Simulation summary

Q: What does r²SCAN give for a sheet of ordered GeBiIn0.5Ga0.5Se4 (remark: doubtful: it includes the strain energy of another functional's geometry)?
A: The mixing energy relative to isostructural GeBiInSe4 and GeBiGaSe4 sheets is 4.860 meV/atom.